Formula & System & Method & Remark & log10 reaction rate (s⁻¹ per free site, from gas, 1 Torr, 25 °C) & log10 reaction rate (s⁻¹ per free site, from gas, 1 Torr, 250 °C) & log10 reaction rate (s⁻¹ per free site, from gas, 1 Torr, 600 °C) \\
\hline
α-cristobalite SiO2(101) with 4.9 single silanols per nm² & etch step (*CH2)2(*O)SiF + H(g) → (*CH2)2SiF• + *OH (H• breaking the Si-O back bond, from the O side; CH2 in place of two of the site's O neighbours), 1.63 nm² cell & transition-state theory on HSE06-D3(BJ)//r²SCAN+rVV10 with a CCSD(T) cluster correction & this method missed its lab check on barriers; a lower path may exist; semilocal DFT tends to lower or remove radicals' barriers & -31.2 & -15.6 & -7.2 \\